Computed values

GGA-PBE predicts that scandium iron silicide (Sc3FeSi3) (Pnma, orthorhombic) has a unit-cell edge length a of 11.64 Å, a b of 3.995 Å and a unit-cell edge length c of 10.01 Å.
PET-OMAD-S (machine-learned potential) gives CdHg5S3Te3 (P3m1) a bulk elastic modulus of 46 GPa.
GGA-PBE predicts that TaSbO5 (Amm2) has a crystallographic density Dx of 6.421 g cm⁻³, an average nearest-neighbour interatomic distance of 1.943 Å, a unit-cell edge length a of 3.867 Å, a b of 3.893 Å, a unit-cell edge length c of 13.15 Å and an avg. NN distance at the Sb site (6 neighbors) of 1.999 Å.
GGA-PBEsol gives PtSnS2Te2 (P2/m, monoclinic) (+1.5% biaxial strain in the (001) plane) a b of 3.962 Å, a unit-cell edge length c of 6.572 Å, a crystallographic density Dx of 7.130 g cm⁻³, an average nearest-neighbour interatomic distance of 2.535 Å, a distance from sulfur to the closest atom in its first coordination shell of 2.390 Å and a longest S–neighbour distance in the first coordination sphere of 2.665 Å.
CHGNet 0.3.0 (machine-learned potential) predicts that CoPtOSe (R3m, rhombohedral) (-1.5% uniaxial strain along [11-20]) has an E_strained − E_unstrained of 0.316 meV atom⁻¹ and a tension-positive uniaxial stress of -0.360 GPa.
In the lab, Cd (P63/mmc) shows a bulk modulus of 49 GPa (hcp). r²SCAN gives hcp Cd (P63/mmc, hexagonal) a bulk elastic modulus of 50 GPa.
LAK gives a sheet of BiPTa2O4S4 (remark: doubtful) an ionization potential of 6.57 eV.
GGA-PBE predicts that scandium bismuth aluminum oxide (ScBiAl2O6) (R3, rhombohedral) (+3% biaxial strain in the (0001) plane, other dimensions held) has a directional harmonic mean hole mass ⟨1/mh*⟩⁻¹ of 2.046 mₑ, an E_strained − E_unstrained of 24.76 meV atom⁻¹ and an avg. in-plane stress (+ = tension) of 11.93 GPa.
GGA-PBEsol predicts that SnV3Ge4 (P-43m) has a crystallographic density Dx of 4.942 g cm⁻³, an average nearest-neighbour interatomic distance of 2.455 Å, a unit-cell edge length a of 5.737 Å and an avg. NN distance at the V site (4 neighbors) of 2.418 Å.
PET-OMat-S+D3(BJ) (machine-learned potential) predicts that InGaAl2P4 (R3m) (-1.5% uniaxial strain along [0001]) has an atomic volume of 21.3 Å³/atom.
mBJ gives GeCO4 (P21) (on the lattice of SiCO4) a calculated Eg of 6.09 eV.
r²SCAN predicts that ordered TlGaS0.5Se1.5 (P3m1, trigonal) has a calculated Eg^dir of 0.339 eV.
PBE+D3(BJ) gives ZnNSe3 (C2/m) (remark: doubtful) a formation enthalpy of 0.26 eV/atom.
LDA predicts that lanthanum lutetium niobium oxide (LaLuNb2O8) (C2, monoclinic) has a conduction-band effective mass of 1.35 mₑ.
SevenNet-0+D3(BJ) (machine-learned potential) predicts that rubidium mercury fluoride (Rb2HgF4) (I4/mmm, tetragonal) has a formation enthalpy of -2.22 eV/atom.
SevenNet-l3i5 (machine-learned potential) gives the Co-Pt-Ni-Al compound CoPtNi2Al4 (I4/mmm, tetragonal) an atomic volume of 12.7 Å³/atom.